DFT results

the reaction Al(Me-amd)I* → Al(Me-amd)* + I* on Al/Cu-terminated θ-CuAl2(101) (Me-amd: N,N'-dimethylacetamidinate) was studied in RPBE//rev-vdW-DF2 (remark: this method puts whole depositions too far uphill), where its reaction energy for separately adsorbed reactants and products equals -0.13 eV.
The reaction Zr* + PMe3(g) → Zr(PMe3)* at a top Zr atom (originally bonded to 6 F) on amorphous-phase ZrF<sub>4</sub> (cell area 1.39 nm²) was studied in r²SCAN+rVV10 (remark: not checked against measurements; one site of one small amorphous model), where its ΔE<sub>rxn</sub> for the ligand-uptake step equals -1.50 eV.
Within HSE06 hybrid DFT, S on O's site next to interstitial F in monoclinic HfO2 in P21/c (in its lowest form at each charge) (remark: not checked against measurements) is found to have a Fermi level above E<sub>V</sub> at which the stable charge state changes between +1 and -1, for a hydrostatic volume change of -1.5% of 2.713 eV, a Fermi level above E<sub>V</sub> at which the stable charge state changes between +1 and -1, for a hydrostatic volume change of +1.5% of 2.832 eV, a (+1/-1) charge transition level above the VBM at -2% biaxial strain in the (001) plane of 2.968 eV, a defect level E(+1/-1) − E<sub>v</sub>, uniaxially stressed along [100] to -1% strain of 2.760 eV and a defect level E(+1/-1) − E<sub>v</sub>, uniaxially stressed along [100] to +1% strain of 2.776 eV.
Within r²SCAN+rVV10, a single Ru adatom on Ta(110) with Mg in a quarter of its top layer (remark: the adatom is metastable, as it's lower once it enters or rearranges the surface; the added element's arrangement is assumed) is found to have a ΔE for adatom–surface atom exchange of -1.679 eV.